Crystal	Space group	Method	Energy of mixing from YAgSe2 and YAgTe2 in the P-3m1 structure [meV/atom]
AgYTeSe	P2/m	MACE-MPA-0 (machine-learned potential)	6.503